Relaxed structures from a DFT study of these cases:
- a C vacancy with added H near the interface of nitrided SiO2 on the polar faces of 4H-SiC
- a C vacancy near the interface of nitrided SiO2 on the polar faces of 4H-SiC

They can include metastable forms and reference structures, such as a clean host or a free molecule. Learned potentials proposed many of the starting structures, and made any amorphous part.

A periodic cell (C82H4N13O62Si122, charge -3), relaxed in r2SCAN:
283
Lattice="11.0972 0 0 -0.4268 11.089 0 -0.4669 -0.38 26.8402" pbc="T T T"
C 7.982 0.712 0.537
C 2.023 2.071 0.711
C 3.285 7.299 0.699
C 0.206 7.96 0.689
C 10.125 2.951 0.793
C 6.335 6.529 0.76
N 5.002 1.389 0.912
C 1.212 5.072 0.856
N 8.373 8.795 0.878
N 5.403 9.574 0.858
N 2.447 10.26 0.931
N 10.541 10.981 0.887
N 7.092 3.622 0.959
N 4.19 4.298 0.964
N 9.249 5.838 0.995
Si 9.726 1.144 1.314
Si 5.024 7.865 1.298
Si 1.993 8.563 1.342
Si 10.043 9.3 1.306
Si 7.101 10.014 1.264
Si 1.574 0.333 1.37
Si 6.676 1.916 1.356
Si 3.757 2.601 1.371
Si 0.761 3.347 1.43
Si 8.773 4.15 1.438
Si 5.839 4.788 1.444
Si 2.941 5.526 1.436
Si 8.047 7.088 1.413
Si 4.136 10.768 1.37
Si -0.16 6.263 1.475
C 1.575 0.39 3.243
C 9.678 1.145 3.201
C 6.708 1.87 3.232
C 4.992 7.784 3.199
C 1.992 8.508 3.225
C 10.125 9.25 3.204
C 7.129 10.039 3.176
C 4.142 10.745 3.242
C 3.71 2.603 3.252
C 0.744 3.349 3.282
C 8.829 4.102 3.292
C 5.853 4.84 3.299
C 2.881 5.576 3.291
C -0.12 6.301 3.313
C 7.979 7.068 3.276
Si 6.279 0.152 3.884
Si 3.286 0.88 3.901
Si 0.295 1.62 3.887
Si 8.405 2.366 3.895
Si 5.424 3.1 3.909
Si 2.452 3.84 3.924
Si 10.545 4.575 3.932
Si 7.554 5.34 3.933
Si 4.58 6.074 3.919
Si 1.59 6.8 3.924
Si 9.689 7.551 3.918
Si 6.698 8.309 3.873
Si 3.708 9.019 3.879
Si 0.721 9.749 3.886
Si 8.837 10.498 3.854
C 8.839 10.491 5.745
C 6.283 0.149 5.762
C 3.291 0.883 5.774
C 0.292 1.625 5.753
C 8.41 2.366 5.772
C 5.43 3.103 5.783
C 2.446 3.845 5.792
C 10.546 4.586 5.796
C 7.554 5.336 5.801
C 4.579 6.073 5.793
C 1.589 6.806 5.797
C 9.688 7.549 5.79
C 6.695 8.293 5.767
C 3.713 9.015 5.767
C 0.728 9.747 5.763
Si 1.579 0.384 6.406
Si 9.691 1.124 6.397
Si 6.706 1.867 6.425
Si 3.724 2.604 6.427
Si 0.732 3.346 6.415
Si 8.833 4.096 6.418
Si 5.848 4.831 6.437
Si 2.872 5.576 6.436
Si -0.123 6.321 6.43
Si 7.979 7.062 6.433
Si 4.991 7.797 6.436
Si 10.124 9.271 6.426
Si 7.131 10.012 6.416
Si 4.143 10.74 6.429
Si 2.012 8.538 6.458
C 1.565 0.394 8.235
C 9.684 1.119 8.259
C 6.709 1.872 8.296
C 3.73 2.604 8.286
C 0.728 3.355 8.275
C 8.826 4.103 8.278
C 5.844 4.826 8.311
C 2.878 5.574 8.298
C -0.128 6.329 8.292
C 7.981 7.054 8.312
C 4.993 7.787 8.308
C 2.014 8.535 8.326
C 10.127 9.27 8.3
C 7.137 10.002 8.294
C 4.163 10.741 8.278
Si -0.113 -0.089 8.939
Si 7.985 0.637 8.94
Si 2.018 2.077 8.894
Si 10.095 2.847 8.871
Si 7.129 3.595 8.945
Si 1.163 5.105 8.904
Si 9.276 5.82 8.944
Si 4.998 1.354 8.959
Si 4.134 4.324 8.964
Si 6.267 6.555 8.957
Si 3.278 7.308 8.994
Si 0.321 8.051 8.99
Si 8.425 8.784 8.955
Si 5.422 9.51 8.962
Si 2.435 10.298 9.07
C 2.007 2.036 10.728
C 10.081 2.841 10.713
C -0.174 -0.093 10.818
C 7.98 0.636 10.829
C 5.001 1.327 10.827
C 7.14 3.589 10.832
C 1.163 5.102 10.758
C 9.284 5.809 10.837
C 6.278 6.529 10.845
C 8.433 8.77 10.843
C 5.474 9.456 10.841
C 4.133 4.305 10.865
C 3.272 7.291 10.871
C 0.323 8.044 10.874
Si 0.742 3.308 11.154
Si 9.705 1.142 11.43
Si 6.672 1.846 11.435
Si 3.678 2.53 11.445
Si 8.868 4.069 11.433
Si 7.994 7.046 11.437
Si 1.627 0.159 11.467
Si 5.854 4.805 11.471
Si 2.842 5.569 11.483
Si -0.087 6.315 11.483
Si 4.974 7.756 11.482
Si 10.151 9.282 11.473
Si 7.128 9.995 11.454
Si 4.019 10.553 11.479
Si 2.065 8.807 11.564
H 3.14 0.283 11.745
C 0.734 3.314 12.882
C 9.722 1.171 13.332
C 6.685 1.874 13.318
C 8.002 7.05 13.311
C 3.68 2.579 13.377
C 8.902 4.051 13.356
C 5.899 4.818 13.393
C 2.827 5.494 13.433
C -0.126 6.25 13.446
C 4.973 7.715 13.419
C 10.124 9.305 13.406
C 7.128 10.005 13.353
C 4.17 10.686 13.449
C 1.966 8.46 13.49
C 1.555 0.411 13.634
Si 0.367 1.822 13.918
Si 8.409 2.356 13.912
Si 2.215 3.724 13.884
Si -0.367 4.383 13.891
Si 7.656 5.321 13.916
Si 8.823 10.551 13.942
Si 6.259 0.144 13.956
Si 3.325 0.85 14.032
Si 5.411 3.107 13.97
Si 4.55 5.963 14.038
Si 9.687 7.577 13.954
Si 6.698 8.261 13.965
Si 3.686 8.973 13.97
Si 1.568 6.724 14.09
Si 0.729 9.742 14.115
C 0.724 3.337 15.2
O 7.929 5.438 15.549
H 6.722 8.25 15.451
O 8.409 2.208 15.568
O 3.536 8.864 15.625
O 8.589 10.746 15.596
N 6.342 0.415 15.725
O 3.657 0.975 15.681
O 4.563 5.687 15.7
N 9.519 7.744 15.69
N 5.386 3.102 15.753
N 1.613 6.73 15.904
N 0.744 9.389 15.898
Si 7.959 0.768 16.184
Si 5.086 1.46 16.292
H 0.71 3.333 16.291
Si 2.143 8.376 16.29
Si 8.974 6.297 16.43
Si 5.004 4.487 16.707
Si -0.609 8.728 16.73
O 10.318 5.404 16.768
Si 0.59 6.212 17.195
O 6.096 5.149 17.742
O 7.982 0.881 17.781
O 3.9 3.928 17.823
O 8.205 6.757 17.76
O 0 7.628 17.788
O 2.579 8.342 17.847
O 4.951 1.529 17.93
O 9.737 9.635 17.868
Si 6.856 6.337 18.511
O 1.141 5.613 18.643
Si 3.999 2.585 18.726
O 5.939 7.667 18.693
O 0.269 0.628 18.83
O 2.523 1.959 18.951
Si 9.995 10.448 19.221
Si 7.632 0.387 19.256
O 6.037 10.339 19.313
Si 2.461 8.822 19.352
O 2.058 10.39 19.37
Si 1.721 0.716 19.544
Si 5.528 8.84 19.725
O 9.001 -0.236 19.822
O 7.408 5.819 19.945
Si 0.665 6.372 20.022
O 3.943 8.788 20.006
O 7.391 1.725 20.139
O 10.12 6.226 20.141
O 1.435 7.821 20.134
O 4.592 2.818 20.216
O -0.392 9.797 20.576
Si 8.78 5.524 20.746
O 8.904 3.893 20.861
O 6.224 8.455 21.134
O 1.421 0.855 21.154
Si 7.897 2.706 21.331
O 1.161 5.638 21.398
Si 5.103 2.619 21.725
Si 0.203 10.677 21.819
O 6.527 3.381 21.9
O 5.414 1.076 22.143
O 8.551 6.125 22.224
O 7.593 10.42 22.172
O 8.631 1.839 22.494
Si 6.594 9.205 22.495
O 3.969 3.125 22.749
O 10.523 0.066 22.766
O 1.251 9.914 22.798
Si 8.965 0.335 23.001
Si 1.268 5.785 22.994
O 5.297 9.814 23.239
O 2.319 6.93 23.439
O 7.311 8.155 23.449
Si 5.273 0.244 23.525
Si 7.713 6.604 23.494
O 1.817 4.382 23.555
O 6.384 5.695 23.668
O -0.12 6.132 23.733
O 3.713 0.232 23.868
Si 3.17 3.666 24.036
Si 2.026 10.368 24.154
O 8.623 0.017 24.569
O 4.573 7.32 24.648
O 6.144 0.873 24.757
O 4.187 4.684 24.773
Si 5.281 5.869 24.828
O 8.621 6.542 24.809
Si 2.978 7.528 24.782
O 2.567 9.066 24.917
O 1.494 0.142 25.115
O 2.638 2.532 25.056
Si 10.112 6.057 25.103
O -0.059 2.168 25.2
O 8.267 2.37 25.335
O 9.968 4.471 25.445
Si 7.599 0.869 25.518
Si 1.414 1.659 25.689
Si 9.727 2.915 25.826
O 2.534 6.71 26.113
O -0.295 7.157 26.11
O 6.11 5.892 26.2
H 0.794 4.703 26.607

A periodic cell (C82H4N13O62Si122, charge -3), relaxed in r2SCAN:
283
Lattice="11.0972 0 0 -0.4268 11.089 0 -0.4669 -0.38 26.8402" pbc="T T T"
C 7.974 0.715 0.537
C 2.015 2.075 0.71
C 3.277 7.304 0.7
C 0.198 7.965 0.689
C 10.117 2.955 0.792
C 6.327 6.534 0.763
N 4.993 1.392 0.913
C 1.204 5.077 0.855
N 8.363 8.8 0.881
N 5.393 9.578 0.861
N 2.438 10.264 0.931
N 10.532 10.985 0.886
N 7.082 3.626 0.961
N 4.182 4.302 0.964
N 9.239 5.842 0.996
Si 9.717 1.147 1.314
Si 5.015 7.87 1.303
Si 1.984 8.567 1.343
Si 10.033 9.304 1.306
Si 7.091 10.018 1.268
Si 1.565 0.337 1.369
Si 6.667 1.919 1.357
Si 3.748 2.605 1.371
Si 0.753 3.353 1.428
Si 8.763 4.154 1.438
Si 5.829 4.793 1.446
Si 2.933 5.531 1.437
Si 8.037 7.092 1.417
Si 4.127 10.772 1.372
Si -0.169 6.268 1.474
C 1.565 0.395 3.24
C 9.666 1.148 3.2
C 6.697 1.872 3.234
C 4.981 7.79 3.205
C 1.982 8.512 3.226
C 10.113 9.254 3.204
C 7.116 10.043 3.182
C 4.131 10.748 3.244
C 3.702 2.608 3.251
C 0.735 3.355 3.279
C 8.819 4.105 3.292
C 5.844 4.846 3.3
C 2.872 5.581 3.292
C -0.131 6.305 3.312
C 7.968 7.073 3.279
Si 6.264 0.156 3.892
Si 3.277 0.886 3.899
Si 0.283 1.626 3.88
Si 8.394 2.369 3.896
Si 5.416 3.105 3.909
Si 2.442 3.846 3.922
Si 10.535 4.579 3.929
Si 7.545 5.344 3.935
Si 4.571 6.079 3.924
Si 1.58 6.803 3.924
Si 9.679 7.554 3.918
Si 6.687 8.313 3.88
Si 3.697 9.025 3.886
Si 0.71 9.753 3.883
Si 8.825 10.502 3.857
C 0.277 1.633 5.741
C 8.823 10.494 5.748
C 6.264 0.153 5.776
C 3.28 0.891 5.77
C 8.398 2.367 5.774
C 5.424 3.11 5.782
C 2.437 3.851 5.79
C 10.535 4.588 5.792
C 7.546 5.34 5.804
C 4.569 6.08 5.799
C 1.576 6.807 5.796
C 9.676 7.551 5.789
C 6.682 8.297 5.775
C 3.697 9.022 5.778
C 0.713 9.751 5.758
Si 1.562 0.396 6.388
Si 9.681 1.127 6.398
Si 6.696 1.872 6.431
Si 3.718 2.612 6.42
Si 0.722 3.349 6.41
Si 8.824 4.097 6.418
Si 5.84 4.838 6.44
Si 2.862 5.581 6.438
Si -0.136 6.319 6.428
Si 7.969 7.066 6.437
Si 4.976 7.806 6.447
Si 10.11 9.273 6.423
Si 7.115 10.016 6.427
Si 4.121 10.749 6.447
Si 1.992 8.538 6.457
C 1.547 0.41 8.2
C 9.676 1.119 8.259
C 6.702 1.877 8.305
C 3.732 2.618 8.274
C 0.724 3.358 8.269
C 8.821 4.099 8.278
C 5.84 4.835 8.316
C 2.868 5.579 8.303
C -0.143 6.319 8.29
C 7.971 7.058 8.316
C 4.975 7.8 8.324
C 1.984 8.531 8.32
C 10.111 9.269 8.294
C 7.115 10.007 8.307
C 4.124 10.754 8.31
Si -0.11 -0.089 8.933
Si 7.985 0.641 8.948
Si 2.025 2.086 8.876
Si 10.095 2.844 8.872
Si 7.126 3.601 8.948
Si 1.154 5.101 8.907
Si 9.262 5.814 8.945
Si 4.988 1.374 8.961
Si 4.13 4.332 8.965
Si 6.257 6.567 8.962
Si 3.259 7.313 8.998
Si 0.291 8.038 8.975
Si 8.411 8.791 8.957
Si 5.391 9.529 8.989
Si 2.377 10.289 9.083
H 3.133 9.566 10.527
C 2.061 2.046 10.708
C 10.1 2.831 10.714
C -0.076 -0.109 10.809
C 8.012 0.64 10.838
C 5.032 1.398 10.84
C 7.151 3.604 10.835
C 1.161 5.085 10.762
C 9.266 5.792 10.837
C 6.27 6.553 10.85
C 8.424 8.781 10.845
C 4.146 4.319 10.867
C 3.258 7.261 10.896
C 0.254 7.982 10.867
C 5.429 9.512 10.881
Si 1.947 0.04 11.198
Si 0.768 3.279 11.155
Si 9.773 1.118 11.429
Si 6.713 1.869 11.445
Si 8.879 4.056 11.434
Si 7.993 7.052 11.44
Si 3.69 2.566 11.457
Si 5.861 4.821 11.475
Si 2.843 5.543 11.495
Si -0.115 6.27 11.487
Si 4.965 7.778 11.497
Si 1.948 8.63 11.503
Si 10.151 9.295 11.469
Si 7.122 10.006 11.465
Si 3.998 10.761 11.472
C 0.754 3.295 12.883
C 9.75 1.161 13.333
C 6.703 1.877 13.325
C 8.008 7.05 13.313
C 3.694 2.587 13.394
C 8.914 4.043 13.356
C 5.908 4.824 13.394
C 2.833 5.489 13.438
C -0.123 6.237 13.447
C 4.974 7.722 13.43
C 1.966 8.462 13.446
C 10.136 9.303 13.405
C 7.135 10.007 13.361
C 4.151 10.705 13.428
C 1.593 0.405 13.76
Si 0.405 1.794 13.92
Si 8.436 2.346 13.913
Si 2.224 3.72 13.897
Si -0.352 4.363 13.893
Si 7.668 5.317 13.915
Si 8.84 10.547 13.943
Si 6.264 0.145 13.954
Si 5.427 3.113 13.977
Si 4.556 5.965 14.043
Si 9.696 7.575 13.953
Si 6.705 8.263 13.971
Si 3.682 8.981 13.959
Si 3.32 0.86 14.078
Si 1.573 6.718 14.082
Si 0.74 9.76 14.124
C 0.735 3.332 15.202
O 7.934 5.429 15.549
H 6.73 8.247 15.457
O 8.439 2.197 15.569
O 3.512 8.883 15.605
O 8.61 10.733 15.599
N 6.364 0.414 15.722
O 3.706 0.992 15.712
O 4.571 5.689 15.704
N 9.522 7.733 15.689
N 5.426 3.113 15.761
N 1.624 6.723 15.898
N 0.745 9.36 15.899
Si 7.984 0.758 16.182
Si 5.132 1.475 16.308
H 0.719 3.335 16.293
Si 2.141 8.368 16.296
Si 8.983 6.285 16.427
Si 5.019 4.492 16.711
Si -0.607 8.712 16.733
O 10.328 5.392 16.762
Si 0.6 6.198 17.189
O 6.104 5.156 17.75
O 7.997 0.877 17.779
O 3.911 3.926 17.819
O 8.223 6.745 17.762
O 0.009 7.612 17.787
O 2.603 8.326 17.844
O 5.004 1.549 17.948
O 9.741 9.618 17.873
Si 6.869 6.341 18.515
O 1.149 5.603 18.641
Si 4.019 2.588 18.727
O 5.959 7.677 18.687
O 0.284 0.617 18.819
O 2.549 1.942 18.937
Si 10.005 10.443 19.218
Si 7.645 0.392 19.256
Si 2.477 8.812 19.349
O 6.051 10.344 19.316
O 2.07 10.378 19.36
Si 1.737 0.706 19.532
Si 5.543 8.844 19.724
O 9.016 -0.228 19.823
O 7.414 5.827 19.952
Si 0.672 6.366 20.017
O 3.958 8.784 20.005
O 7.402 1.731 20.138
O 10.127 6.227 20.141
O 1.448 7.813 20.128
O 4.59 2.835 20.224
O -0.382 9.792 20.573
Si 8.787 5.53 20.75
O 8.91 3.898 20.863
O 1.434 0.85 21.142
O 6.239 8.456 21.131
Si 7.904 2.71 21.331
O 1.164 5.638 21.397
Si 5.108 2.625 21.729
Si 0.211 10.679 21.813
O 6.533 3.384 21.902
O 5.417 1.079 22.138
O 8.556 6.129 22.229
O 7.597 10.427 22.174
O 8.638 1.844 22.495
Si 6.599 9.209 22.494
O 10.529 0.071 22.759
O 3.978 3.126 22.76
O 1.255 9.917 22.797
Si 8.972 0.34 23.001
Si 1.269 5.788 22.993
O 5.296 9.815 23.229
O 2.315 6.936 23.44
Si 5.274 0.245 23.519
Si 7.714 6.609 23.496
O 7.314 8.162 23.451
O 1.821 4.386 23.554
O 6.384 5.702 23.67
O -0.12 6.132 23.734
O 3.715 0.237 23.866
Si 3.173 3.67 24.041
Si 2.027 10.373 24.154
O 8.63 0.023 24.57
O 4.571 7.326 24.646
O 6.146 0.87 24.751
O 4.187 4.69 24.779
Si 5.28 5.876 24.829
O 8.621 6.547 24.811
Si 2.976 7.534 24.782
O 2.567 9.072 24.919
O 1.493 0.148 25.112
O 2.636 2.538 25.06
Si 10.111 6.061 25.103
O -0.064 2.173 25.2
O 8.261 2.374 25.334
O 9.962 4.475 25.446
Si 7.598 0.87 25.517
Si 1.41 1.665 25.688
Si 9.721 2.919 25.825
O 2.532 6.716 26.113
O -0.298 7.161 26.11
O 6.107 5.903 26.203
H 0.788 4.709 26.606

A periodic cell (C82H4N13O62Si122, charge -2, net moment 1 μB), relaxed in r2SCAN:
283
Lattice="11.0972 0 0 -0.4268 11.089 0 -0.4669 -0.38 26.8402" pbc="T T T"
C 7.978 0.709 0.539
C 2.02 2.068 0.711
C 3.281 7.296 0.698
C 0.202 7.958 0.688
C 10.122 2.948 0.793
C 6.333 6.525 0.759
N 4.998 1.386 0.916
C 1.209 5.069 0.857
N 8.369 8.793 0.881
N 5.399 9.572 0.861
N 2.443 10.258 0.934
N 10.537 10.979 0.89
N 7.088 3.618 0.963
N 4.187 4.294 0.966
N 9.245 5.834 0.998
Si 9.722 1.142 1.311
Si 5.021 7.862 1.292
Si 1.989 8.56 1.339
Si 10.039 9.297 1.302
Si 7.097 10.012 1.261
Si 1.57 0.331 1.367
Si 6.673 1.912 1.355
Si 3.753 2.597 1.368
Si 0.757 3.344 1.427
Si 8.769 4.146 1.435
Si 5.835 4.785 1.442
Si 2.938 5.523 1.432
Si 8.043 7.085 1.411
Si 4.133 10.765 1.367
Si -0.164 6.26 1.471
C 1.571 0.388 3.244
C 9.674 1.142 3.203
C 6.703 1.865 3.236
C 4.988 7.781 3.198
C 1.988 8.505 3.225
C 10.12 9.248 3.205
C 7.124 10.036 3.18
C 4.137 10.741 3.244
C 3.707 2.6 3.253
C 0.74 3.347 3.283
C 8.825 4.098 3.294
C 5.85 4.836 3.3
C 2.877 5.572 3.291
C -0.125 6.298 3.313
C 7.975 7.065 3.277
Si 6.272 0.148 3.884
Si 3.282 0.877 3.897
Si 0.29 1.618 3.882
Si 8.399 2.362 3.893
Si 5.42 3.097 3.906
Si 2.448 3.837 3.919
Si 10.541 4.573 3.928
Si 7.55 5.337 3.929
Si 4.577 6.071 3.914
Si 1.586 6.796 3.917
Si 9.685 7.548 3.913
Si 6.694 8.306 3.869
Si 3.705 9.015 3.874
Si 0.717 9.746 3.88
Si 8.832 10.496 3.851
C 8.833 10.489 5.748
C 6.274 0.145 5.77
C 3.286 0.88 5.776
C 0.286 1.624 5.753
C 8.403 2.362 5.777
C 5.426 3.1 5.785
C 2.442 3.841 5.792
C 10.541 4.585 5.797
C 7.551 5.334 5.801
C 4.576 6.07 5.792
C 1.585 6.801 5.795
C 9.684 7.547 5.791
C 6.691 8.29 5.768
C 3.708 9.01 5.768
C 0.723 9.744 5.764
Si 1.571 0.385 6.392
Si 9.684 1.122 6.393
Si 6.699 1.863 6.424
Si 3.72 2.601 6.421
Si 0.726 3.346 6.407
Si 8.828 4.094 6.414
Si 5.845 4.829 6.431
Si 2.87 5.571 6.426
Si -0.128 6.319 6.423
Si 7.976 7.06 6.428
Si 4.989 7.793 6.429
Si 2.008 8.53 6.444
Si 10.119 9.269 6.42
Si 7.125 10.008 6.413
Si 4.134 10.734 6.428
C 1.553 0.4 8.227
C 9.677 1.118 8.263
C 6.699 1.866 8.303
C 3.727 2.601 8.288
C 0.724 3.357 8.274
C 8.822 4.101 8.279
C 5.843 4.824 8.311
C 2.877 5.568 8.294
C -0.131 6.329 8.293
C 7.981 7.053 8.312
C 4.992 7.782 8.308
C 2.01 8.525 8.317
C 10.124 9.27 8.302
C 7.128 9.998 8.298
C 4.144 10.731 8.293
Si -0.118 -0.087 8.926
Si 7.979 0.634 8.937
Si 2.013 2.086 8.879
Si 10.089 2.847 8.867
Si 7.125 3.591 8.943
Si 1.162 5.108 8.897
Si 9.274 5.818 8.941
Si 4.987 1.345 8.961
Si 4.136 4.321 8.958
Si 6.27 6.551 8.952
Si 3.282 7.295 8.975
Si 0.32 8.049 8.979
Si 8.421 8.782 8.95
Si 5.413 9.504 8.959
Si 2.393 10.289 9.04
C 2.009 2.085 10.726
C 10.081 2.845 10.714
C -0.139 -0.086 10.822
C 7.984 0.631 10.831
C 4.984 1.304 10.838
C 7.138 3.583 10.834
C 1.167 5.115 10.755
C 9.294 5.814 10.838
C 6.292 6.526 10.844
C 8.441 8.777 10.843
C 5.455 9.452 10.847
C 4.145 4.301 10.863
C 3.3 7.251 10.865
C 0.353 8.064 10.876
Si 0.729 3.341 11.155
Si 9.706 1.149 11.434
Si 6.673 1.84 11.44
Si 8.867 4.072 11.435
Si 8.004 7.048 11.439
Si 1.603 0.35 11.467
Si 3.693 2.545 11.451
Si 5.863 4.805 11.475
Si 2.851 5.544 11.488
Si -0.08 6.321 11.488
Si 4.995 7.74 11.488
Si 2.147 8.669 11.545
Si 10.162 9.288 11.477
Si 7.129 9.994 11.459
Si 4.036 10.548 11.522
H 3.095 0.201 11.713
C 0.733 3.323 12.882
C 9.723 1.174 13.333
C 6.686 1.873 13.32
C 8.007 7.053 13.31
C 3.684 2.585 13.377
C 8.903 4.053 13.357
C 5.904 4.819 13.395
C 2.831 5.493 13.435
C -0.121 6.254 13.448
C 4.979 7.712 13.422
C 10.128 9.31 13.402
C 7.128 10.004 13.355
C 1.978 8.46 13.465
C 4.171 10.687 13.451
C 1.562 0.416 13.581
Si 0.361 1.832 13.916
Si 8.408 2.359 13.918
Si 2.216 3.726 13.889
Si -0.368 4.387 13.896
Si 7.661 5.325 13.922
Si 8.822 10.553 13.946
Si 6.266 0.147 13.968
Si 3.332 0.859 14.031
Si 5.416 3.111 13.98
Si 4.556 5.96 14.048
Si 9.689 7.581 13.958
Si 6.705 8.259 13.972
Si 3.696 8.969 13.977
Si 1.572 6.724 14.097
Si 0.734 9.739 14.102
C 0.727 3.325 15.202
O 7.938 5.447 15.549
H 6.725 8.249 15.456
O 8.408 2.208 15.569
O 3.535 8.868 15.621
O 8.585 10.75 15.594
N 6.337 0.416 15.727
O 3.65 0.975 15.674
O 4.564 5.685 15.703
N 9.52 7.758 15.685
N 5.383 3.102 15.756
N 1.622 6.744 15.901
N 0.753 9.4 15.873
Si 7.955 0.77 16.195
Si 5.079 1.462 16.3
H 0.713 3.311 16.292
Si 2.147 8.387 16.302
Si 8.979 6.31 16.434
Si 5.009 4.49 16.719
Si -0.606 8.747 16.722
O 10.329 5.419 16.754
Si 0.596 6.226 17.199
O 6.109 5.156 17.735
O 7.973 0.884 17.785
O 3.906 3.931 17.828
O 8.209 6.77 17.759
O 0.01 7.649 17.772
O 4.939 1.528 17.931
O 2.58 8.365 17.851
O 9.752 9.66 17.853
Si 6.862 6.343 18.517
O 1.146 5.628 18.64
Si 3.999 2.59 18.74
O 5.941 7.67 18.693
O 0.274 0.641 18.833
O 2.522 1.972 18.962
Si 10.002 10.458 19.222
Si 7.632 0.388 19.267
O 6.037 10.341 19.314
Si 2.464 8.834 19.365
O 2.064 10.403 19.377
Si 1.722 0.727 19.558
Si 5.532 8.842 19.731
O 9.003 -0.242 19.815
O 7.418 5.818 19.942
Si 0.67 6.374 20.03
O 3.946 8.789 20.01
O 7.399 1.728 20.145
O 10.126 6.226 20.137
O 1.434 7.826 20.131
O 4.605 2.822 20.22
O -0.384 9.801 20.57
Si 8.787 5.526 20.75
O 8.911 3.895 20.865
O 6.23 8.454 21.135
O 1.418 0.86 21.164
Si 7.905 2.708 21.339
O 1.169 5.639 21.399
Si 5.11 2.621 21.733
Si 0.204 10.675 21.824
O 6.534 3.383 21.907
O 5.417 1.076 22.146
O 8.555 6.133 22.224
O 7.589 10.427 22.17
O 8.641 1.84 22.499
Si 6.596 9.207 22.498
O 10.521 0.054 22.771
O 3.972 3.126 22.752
O 1.255 9.91 22.797
Si 8.965 0.333 23.004
Si 1.274 5.784 22.998
O 5.295 9.812 23.239
O 2.325 6.928 23.441
Si 5.271 0.242 23.526
Si 7.715 6.609 23.495
O 7.317 8.161 23.452
O 1.818 4.379 23.558
O 6.384 5.701 23.666
O -0.117 6.131 23.733
O 3.712 0.231 23.869
Si 3.173 3.665 24.039
Si 2.026 10.365 24.156
O 8.621 0.015 24.571
O 4.575 7.321 24.664
O 6.14 0.87 24.761
O 4.189 4.683 24.778
Si 5.283 5.868 24.829
O 8.622 6.54 24.81
Si 2.979 7.528 24.785
O 2.566 9.064 24.923
O 1.493 0.139 25.116
O 2.639 2.531 25.06
Si 10.112 6.056 25.1
O -0.062 2.166 25.201
O 8.263 2.369 25.338
O 9.968 4.471 25.449
Si 7.596 0.867 25.516
Si 1.413 1.657 25.685
Si 9.725 2.914 25.823
O 2.528 6.708 26.114
O -0.297 7.154 26.112
O 6.115 5.884 26.203
H 0.789 4.699 26.608
